Calculated properties

According to r2SCAN, cubic La<sub>3</sub>Ru<sub>4</sub>Ga<sub>4</sub> in I-43m has a number of 4s electrons per gallium atom in filled states of 1.1, a barycentre of the filled part of the Ga 4s band referenced to the Fermi energy of -6.60 eV, a number of 4p electrons per gallium atom in filled states of 2.0 and a barycentre of the filled part of the Ga 4p band referenced to the Fermi energy of -2.39 eV.
According to r2SCAN, TaPt12Al3 in P4/mmm has a number of 5d electrons per tantalum atom in filled states of 3.8, a barycentre of the filled part of the Ta 5d band referenced to the Fermi energy of -4.26 eV, a number of 5d electrons per platinum atom in filled states of 8.9, a barycentre of the filled part of the Pt 5d band referenced to the Fermi energy of -3.77 eV, a number of 3p electrons per aluminum atom in filled states of 2.1 and a barycentre of the filled part of the Al 3p band referenced to the Fermi energy of -5.04 eV.
According to r²SCAN+rVV10, monoclinic Tl<sub>2</sub>InPaTe<sub>4</sub> in P2/m has a number of 6s electrons per thallium atom in filled states of 1.9, a barycentre of the filled part of the Tl 6s band referenced to the Fermi energy of -5.39 eV, a number of 6p electrons per thallium atom in filled states of 1.1, a number of 5s electrons per indium atom in filled states of 1.5, a barycentre of the filled part of the In 5s band referenced to the Fermi energy of -4.20 eV and a number of 5p electrons per indium atom in filled states of 1.5.
According to r2SCAN, Nb5RuPt4 in P4/mmm has a number of 4d electrons per niobium atom in filled states of 4.2, a barycentre of the filled part of the Nb 4d band referenced to the Fermi energy of -2.54 eV, a number of 4d electrons per ruthenium atom in filled states of 7.2, a barycentre of the filled part of the Ru 4d band referenced to the Fermi energy of -2.56 eV, a number of 5d electrons per platinum atom in filled states of 8.8 and a barycentre of the filled part of the Pt 5d band referenced to the Fermi energy of -4.15 eV.
At the r2SCAN level, tetragonal Sc<sub>2</sub>RuAg<sub>3</sub> in P4/mmm shows a number of 3d electrons per scandium atom in filled states of 1.8, a barycentre of the filled part of the Sc 3d band referenced to the Fermi energy of -2.07 eV, a number of 4d electrons per ruthenium atom in filled states of 7.5, a barycentre of the filled part of the Ru 4d band referenced to the Fermi energy of -2.20 eV, a number of 4d electrons per silver atom in filled states of 9.8 and a barycentre of the filled part of the Ag 4d band referenced to the Fermi energy of -5.04 eV.
According to r2SCAN, orthorhombic Ta<sub>5</sub>Nb<sub>6</sub>Sb in Immm has a number of 5p electrons per antimony atom in filled states of 3.4 and a barycentre of the filled part of the Sb 5p band referenced to the Fermi energy of -4.35 eV.
According to r2SCAN, rhombohedral SrPt<sub>2</sub>Ga in R-3m has a number of 5d electrons per platinum atom in filled states of 9.1, a barycentre of the filled part of the Pt 5d band referenced to the Fermi energy of -3.45 eV, a number of 4s electrons per gallium atom in filled states of 1.3, a barycentre of the filled part of the Ga 4s band referenced to the Fermi energy of -7.04 eV, a number of 4p electrons per gallium atom in filled states of 2.4 and a barycentre of the filled part of the Ga 4p band referenced to the Fermi energy of -3.70 eV.
At the r2SCAN level, monoclinic TlAgBe<sub>2</sub>Cl<sub>6</sub> in C2/c shows a number of 6s electrons per thallium atom in filled states of 2.0, a mean energy of the filled thallium 6s states measured from the valence band edge of -3.16 eV, a number of 6p electrons per thallium atom in filled states of 0.7, a number of 4d electrons per silver atom in filled states of 9.9, a mean energy of the filled silver 4d states measured from the valence band edge of -1.48 eV and a number of 3p electrons per chlorine atom in filled states of 5.4.
At the r²SCAN+rVV10 level, triclinic C<sub>7</sub>H<sub>10</sub>NO<sub>5</sub>P in P-1 shows a number of 2p electrons per carbon atom in filled states of 2.7, a mean energy of the filled carbon 2p states measured from the valence band edge of -4.38 eV, a number of 1s electrons per hydrogen atom in filled states of 0.6, a mean energy of the filled hydrogen 1s states measured from the valence band edge of -5.77 eV, a number of 3p electrons per phosphorus atom in filled states of 1.5 and a mean energy of the filled phosphorus 3p states measured from the valence band edge of -5.28 eV.
At the r²SCAN+rVV10 level, hexagonal K<sub>6</sub>CoS<sub>4</sub> in P6<sub>3</sub>mc shows a number of 3p electrons per potassium atom in filled states of 6.0, a mean energy of the filled potassium 3p states measured from the valence band edge of -14.05 eV, a number of 3d electrons per cobalt atom in filled states of 7.5, a mean energy of the filled cobalt 3d states measured from the valence band edge of -2.14 eV, a number of 3p electrons per sulfur atom in filled states of 5.3 and a mean energy of the filled sulfur 3p states measured from the valence band edge of -1.75 eV.
At the r²SCAN+U+rVV10 level, triclinic CsCd<sub>2</sub>MnBr<sub>8</sub> in P-1 shows a number of 5p electrons per cesium atom in filled states of 6.0, a mean energy of the filled cesium 5p states measured from the valence band edge of -6.74 eV, a number of 4d electrons per cadmium atom in filled states of 10, a mean energy of the filled cadmium 4d states measured from the valence band edge of -7.46 eV, a number of 3d electrons per manganese atom in filled states of 5.2 and a mean energy of the filled manganese 3d states measured from the valence band edge of -3.94 eV.
At the r²SCAN+rVV10 level, Cs2AgVS4 in Fddd shows a number of 3p electrons per sulfur atom in filled states of 4.8 and a mean energy of the filled sulfur 3p states measured from the valence band edge of -2.15 eV.
At the r2SCAN level, tetragonal SrPdGa<sub>3</sub> in I4mm shows a number of 4d electrons per palladium atom in filled states of 9.3, a barycentre of the filled part of the Pd 4d band referenced to the Fermi energy of -3.38 eV, a number of 4s electrons per gallium atom in filled states of 1.2, a barycentre of the filled part of the Ga 4s band referenced to the Fermi energy of -6.19 eV, a number of 4p electrons per gallium atom in filled states of 2.2 and a barycentre of the filled part of the Ga 4p band referenced to the Fermi energy of -2.89 eV.
According to r2SCAN, rhombohedral YAu<sub>4</sub>In<sub>3</sub> in R-3m has a number of 4d electrons per yttrium atom in filled states of 2.2, a barycentre of the filled part of the Y 4d band referenced to the Fermi energy of -2.78 eV, a number of 5d electrons per gold atom in filled states of 9.6, a barycentre of the filled part of the Au 5d band referenced to the Fermi energy of -4.94 eV, a number of 5s electrons per indium atom in filled states of 1.3 and a barycentre of the filled part of the In 5s band referenced to the Fermi energy of -5.76 eV.
At the r2SCAN level, Sr2Pt4Zn3Ga in P-4m2 shows a number of 4p electrons per gallium atom in filled states of 2.5 and a barycentre of the filled part of the Ga 4p band referenced to the Fermi energy of -3.52 eV.
At the r2SCAN level, monoclinic LaBO<sub>3</sub> shows a number of 5d electrons per lanthanum atom in filled states of 1.0, a mean energy of the filled lanthanum 5d states measured from the valence band edge of -3.02 eV, a number of 4f electrons per lanthanum atom in filled states of 0.2, a mean energy of the filled lanthanum 4f states measured from the valence band edge of -1.89 eV, a number of 2p electrons per boron atom in filled states of 1.0 and a mean energy of the filled boron 2p states measured from the valence band edge of -4.18 eV.